| crystal | space group | theory | result |
|---|---|---|---|
| orthorhombic GaFe2Nd6(100) | Immm, No. 71 | r2SCAN meta-GGA | workfunction 2.75 eV |
| trigonal ScFe3Li2Te6 | P-31m, No. 162 | r2SCAN meta-GGA | total magnetic moment per atom 0.01 μB/atom |